Computed values

When a neutral Co vacancy defect in AlCo2Ge (space group Fm-3m) is calculated with r2SCAN with the RPA's correction, the energy of a vacancy of Co with the RPA's correction is 0.24 eV.
When a neutral Co vacancy in Heusler Co2MnSi (space group Fm-3m) is calculated with r2SCAN with the RPA's correction, the energy of a vacancy of Co with the RPA's correction is 1.03 eV.